When TiMoN2 (titanium molybdenum nitride) (space group P-6m2) (biaxial ε∥ = -0.5%, (0001) plane) is calculated with r2SCAN, the lattice strain Δd/d0 of the (0001) planes is 0.466 %.